First-principles data

Formula & Space group & System & Theory & Calculated smallest direct gap [eV] \\
\hline
tetragonal ordered MgS₀.₂₅Se₀.₂₅Te₀.₅ & P-42m & - & r2SCAN0 & 3.669 \\
hexagonal WMoTe$_{4}$ & P-6m2 & +1.6% biaxial strain in the (0001) plane & HSE06@PBE & 1.305 \\
SnSi5C6 & Cm & - & optB86b-vdW & 2.555 \\
monoclinic GaAsP$_{2}$Se$_{6}$ & P2$_{1}$ & -1% biaxial strain in the (100) plane & LDA & 0.465 \\